Computed values

Sc2MoGa5 in I4mm, (100) surface, 6.1 Å film | DFT-HSE06 | N(E) within ~0.2 eV of EF 0.431 states/eV per atom
B20 nickel monosilicide in P2_13, (001) slab, film 8.9 angstroms in thickness | DFT-PBEsol | N(E) within ~0.2 eV of EF 0.313 states/eV per atom
VNbTi2O8 in Imm2, (010) slab, film 9.8 angstroms in thickness | DFT (LDA) | N(E) within ~0.2 eV of EF 0.412 states/eV per atom | spin polarization near EF 94.74 % | largest on-site spin moment 1.624 μB
CrMo4W4 in Fmmm, (001) slab, film 13.2 angstroms in thickness | HSE12s | N(E) within ~0.2 eV of EF 0.584 states/eV per atom